{"formula": "Nb₈Sn(110) slab", "sg": "I4/mmm", "case": "slab thickness = 13.9 Å", "xc": "HSE", "theoretical band gap Eg [eV]": 0.0}
{"formula": "LiGeBiTe3", "sg": "P3m1", "case": "(11-20) surface, 8.5 Å film", "xc": "LAK", "theoretical band gap Eg [eV]": 1.0}
{"formula": "LaAu₂In(101̄0) slab", "sg": "P6₃/mmc", "case": "slab thickness = 12.5 Å", "xc": "r²SCAN", "theoretical band gap Eg [eV]": 0.0}
{"formula": "U2Ni2In", "sg": "P4/mbm", "xc": "HSE", "theoretical band gap Eg [eV]": 0.0}
{"formula": "TiPt₅Au₃", "sg": "Imm2", "xc": "HISS", "theoretical band gap Eg [eV]": 0.0}
{"formula": "nickel digermanide(111) slab", "sg": "Fm3̄m", "case": "slab thickness = 13.1 Å", "xc": "GGA-PBEsol", "theoretical band gap Eg [eV]": 0.0}
{"formula": "Nb3W2Mo", "sg": "P4mm", "xc": "GGA-PBEsol", "theoretical band gap Eg [eV]": 0.0}
{"formula": "ZrSiGe", "sg": "Pm", "xc": "HSE", "theoretical band gap Eg [eV]": 0.0}
{"formula": "NbAuAl", "sg": "P63/mmc", "case": "(11-20) surface, 8.8 Å film", "xc": "MVS", "theoretical band gap Eg [eV]": 0.0}
{"formula": "Cu₄Zn₄Al", "sg": "I4/mmm", "xc": "HSE", "theoretical band gap Eg [eV]": 0.0}
{"formula": "ScHf₅C₆(010) slab", "sg": "C2/m", "case": "slab thickness = 9.8 Å", "xc": "EV93", "theoretical band gap Eg [eV]": 0.0}
{"formula": "VSn2", "sg": "I4/mcm", "case": "(101) surface, 4.1 Å film", "xc": "HSE", "theoretical band gap Eg [eV]": 0.0}
{"formula": "Mg₈Ag₆Sn", "case": "thin (101̄1)-oriented layer, thickness t ≈ 13 Å (ordered-cell indices), Pd substitution at the outermost Ag sites", "xc": "HSE12s", "theoretical band gap Eg [eV]": 0.0}
{"formula": "WMoSSe₃", "sg": "P2₁/m", "xc": "HSE", "theoretical band gap Eg [eV]": 1.4}
{"formula": "BaAg₂GaGe(100) slab", "sg": "P4/nmm", "case": "slab thickness = 4.5 Å", "xc": "r²SCAN", "theoretical band gap Eg [eV]": 0.0}
{"formula": "Ta₅W₄Al(110) slab", "sg": "P4/mmm", "case": "slab thickness = 4.6 Å", "xc": "HSE12s", "theoretical band gap Eg [eV]": 0.0}